DFT results

Compound  Symmetry  Case  Method  Net moment [μB per atom]
MnFe<sub>5</sub>PtNi  Amm2  -  r2SCAN meta-GGA  2.40
Co<sub>2</sub>PtNiCu<sub>4</sub>  P3m1  (11-20)-oriented surface, film 6.4 angstroms in thickness  optB88-vdW  0.48
UCoP<sub>2</sub>  P4/nmm  -  HSE06 hybrid DFT  0.68
neodymium tritelluride  Cmcm  nanosheet, 1L nanosheet  LDA+U+SOC  0.73